Computed values

| Compound | Symmetry | Case | Method | Remark | Result |
|---|---|---|---|---|---|
| Pb₆CdSnS₈ | P2/m | neutral Sn antisite on the S site (Sn_{S}) (next to 1 Cd and 5 Pb), 32-atom cell, from the pure elements | DFT (LDA) | doubtful: it includes the strain energy of another functional's geometry | formation enthalpy 2.57 eV |
| Hf2Sb | I4/mmm | (001) surface, 18.9 Å film | HLE17 | - | mean density of states in a window of roughly ±0.2 eV centred on EF 1.162 states/eV per atom |
| La₃CSb | Pm3̄m | - | SCAN+rVV10 | - | mean density of states in a window of roughly ±0.4 eV centred on EF 0.670 states/eV per atom |
| ZrSn₃S₇Se | Pm | 2D form, 2 layers | HSE06+D3 | - | electron affinity (EA) 5.61 eV |
| Sc₅O₂ | C2/c | C at the O position (C_{O}), 12.5% C | DFT (r2SCAN) | - | cell length a 14.32 Å; lattice parameter b 5.548 Å; lattice parameter c 6.156 Å; avg. dopant–NN distance (6 neighbors) 2.275 Å; relative change in mean atomic volume 1.009 % |
| L12 ZrRh₃ | - | Hf at the Zr position (Hf_{Zr}), 1 in 8 | AM05 | doubtful: it includes the strain energy of another functional's geometry | substitutional energy -0.27 eV |
| Sc4Co3Zn | P4/mmm | Ag substituting for Zn, 1 in 4 | DFT (PBEsol) | doubtful | total magnetization of the cell 1.059 Bohr magnetons |
| CuAs₇PS₇Br | P2₁/c | Te at the Br position (Te_{Br}), 1 in 4 | r2SCAN+D3(BJ) | - | cell length a 9.682 Å; lattice parameter b 13.38 Å; lattice parameter c 13.59 Å; mean dopant–nearest-neighbour distance 2.566 Å; relative change in mean atomic volume -0.362 % |
| TaWCr₂ | Fm3̄m | neutral Ta vacancy (V_{Ta}), 32-atom cell | r2SCAN+rVV10 | - | mean density of states in a window of roughly ±0.4 eV centred on EF 0.767 states/eV per atom |
| NaLiZnSe2 | C2/m | (110) surface, 7.6 Å film | HISS | - | IP 6.20 eV |
| ordered Zr₀.₅Ti₀.₅MoC₂ | P1̄ | Hf at the Zr position (Hf_{Zr}), 1 in 4 | optB88-vdW | - | mean density of states in a window of roughly ±0.4 eV centred on EF 0.347 states/eV per atom |
| (101̄0)-oriented FrRb₂Br₃ surface | P3̄m1 | 17.1 Å film | DFT (r2SCAN) | - | surface energy σ 0.31 J/m^2 |
| YAgSnTe₃ | P2₁/m | - | hybrid DFT (HSE06) | - | calculated largest energy gap near the Fermi level 1.370 eV; calculated ε(lowest unoccupied) − ε(highest occupied) 1.370 eV |
| (010)-oriented Y₃Cu₄Zn₂ surface | C2/m | 8.5 Å film | DFT (r2SCAN) | - | workfunction 3.55 eV |
| WRhPt | Imm2 | (100) surface, 4.1 Å film | PET-OMat-S (machine-learned potential) | - | surface energy σ 2.52 J/m^2 |
| Sn₅BiSb₄ | Fmmm | In at the Sn position (In_{Sn}) (next to 1 Bi and 5 Sb), 1 in 15 | r2SCAN+SOC | doubtful: it includes the strain energy of another functional's geometry | substitutional energy -0.23 eV |